Simulation summary

Compound	Space group	Case	Functional	Remark	Result
(1 0 1) intermetallic Sc<sub>4</sub>Co surface	I4/m	11.9-Å-thick slab	DFT-PBEsol	-	electronic density of states near the Fermi level (within about 0.2 eV) 1.343 states/eV per atom
RaFAt	P4/nmm	-	DFT (r2SCAN)	-	average electron effective mass 0.22 m_0
intermetallic Ti<sub>2</sub>NbMn<sub>3</sub>	P4/mmm	neutral Mn-site vacancy (next to 8 Ti), 24-atom cell, μ<sub>i</sub> = μ<sub>i</sub>(pure element)	r²SCAN+rVV10	doubtful	formation enthalpy 2.31 eV
Ir3ZnGa2	P4/mmm	(110) surface, 6.4 Å film	TM	-	computed energy gap 0.00 eV
hafnium titanium arsenide Hf<sub>3</sub>TiAs<sub>4</sub>	P3m1	Nb replacing Ti, on 1 of 4 sublattice sites	HSE12s	-	electronic density of states near the Fermi level (within about 0.4 eV) 0.283 states/eV per atom
Nb<sub>2</sub>SSe<sub>3</sub>	P-6m2	Ta replacing Nb (site 1 of 3), on 1 of 12 sublattice sites	r²SCAN+D3(BJ)	-	a 3.423 Å; c lattice constant 25.49 Å; average distance from the dopant site to its 6 nearest neighbors 2.483 Å; relative change in mean atomic volume -0.016 %
InGa<sub>2</sub>NAs<sub>2</sub>	Imm2	-	AM05	-	electronic density of states near the Fermi level (within about 0.4 eV) 0.094 states/eV per atom
Zr3Rh2AuAl3	P-62m	neutral Au-on-Zr antisite, 27-atom cell	r²SCAN+SOC	-	electronic density of states near the Fermi level (within about 0.4 eV) 0.445 states/eV per atom
(10-10) Cs<sub>3</sub>F<sub>2</sub>Cl surface	P-3m1	11.4-Å-thick slab	hybrid DFT (HSE06)	-	ionization potential 6.42 eV
K<sub>3</sub>BiAs<sub>6</sub>Se<sub>12</sub>	P-3	neutral H interstitial, 44-atom cell, μ<sub>i</sub> = μ<sub>i</sub>(pure element)	AM05	doubtful: it includes the strain energy of another functional's geometry	formation enthalpy 1.23 eV
calcium lanthanum tin oxide CaLa<sub>2</sub>SnO	P4/mmm	-	SG4	-	electronic density of states near the Fermi level (within about 0.4 eV) 0.768 states/eV per atom
iron nickel selenide FeNiSe<sub>4</sub>	C2/m	-	PBEsol+SOC	-	electronic density of states near the Fermi level (within about 0.2 eV) 0.731 states/eV per atom; largest on-site spin moment 1.411 μB; maximum absolute site-resolved orbital moment m<sub>orb</sub> 0.072 μB
(10-10) intermetallic Rh<sub>2</sub>Al<sub>3</sub> surface	P-3m1	10.8-Å-thick slab	r²SCAN+SOC	-	vacuum work function 4.45 eV
Hf<sub>2</sub>Zr<sub>2</sub>TaNb<sub>3</sub>Sn<sub>4</sub>	C2	-	optPBE-vdW	-	cell volume per atom 21.4 Å^3/atom
YURh<sub>4</sub>B<sub>4</sub>C<sub>2</sub>	Cmmm	-	PET-OMat-S (machine-learned potential)	-	heat of formation -0.55 eV per atom
InGa5Te3Se3	-	neutral Se vacancy (site 1 of 3) in a sheet, 36-atom cell	hybrid DFT (HSE06)	-	computed largest eigenvalue gap in the neighborhood of the Fermi level 2.045 eV; computed gap between the highest occupied and lowest unoccupied levels 2.045 eV
4H-SiC	P6<sub>3</sub>mc	Rh replacing Si (site 2 of 2), on 1 of 16 sublattice sites	mBJ	doubtful	total spin moment per cell 0.188 μB; largest on-site spin moment 0.098 μB
cesium palladium telluride Cs<sub>2</sub>PdTe<sub>2</sub>	Immm	(1 0 0) surface, 8.1-Å-thick slab	DFT (LDA)	doubtful: it includes the strain energy of another functional's geometry	surface energy σ 0.53 J/m^2
MgSc3Pd2	-	(110) film, about 12 Å thick, with Zn for the outermost Mg	DFT-PBEsol	-	electronic density of states near the Fermi level (within about 0.2 eV) 0.881 states/eV per atom
(1 0 0) intermetallic Ti<sub>6</sub>MoCu surface	I4/mmm	10.7-Å-thick slab	MACE-MPA-0 (machine-learned potential)	-	surface energy σ 1.78 J/m^2
intermetallic NiPt<sub>3</sub>Ag<sub>5</sub>	Imm2	-	hybrid DFT (HSE06)	doubtful: it includes the strain energy of another functional's geometry	mixing enthalpy with respect to I4/mmm Ni<sub>4</sub>Ag<sub>5</sub> and I4/mmm Pt<sub>4</sub>Ag<sub>5</sub> 11.24 meV/atom
MgPbSn2Te4	P2/m	neutral Pb-on-Te antisite (next to 1 Mg, 2 Pb and 3 Sn), 32-atom cell, from the pure elements	r²SCAN+rVV10	doubtful: it includes the strain energy of another functional's geometry	formation enthalpy 1.91 eV
intermetallic Nb<sub>11</sub>W<sub>5</sub>	Pm-3m	neutral Nb-site vacancy (next to 3 Nb and 5 W), simulation box of 32 atoms	r²SCAN+SOC	-	electronic density of states near the Fermi level (within about 0.4 eV) 0.936 states/eV per atom
MgCu2SiSe4	I-42m	(100) surface, 5.7 Å film	DFT (r2SCAN)	doubtful: the cells may differ in a second way, such as a distortion that only some of them made, so their differences needn't come from the stated change	surface energy σ 0.42 J/m^2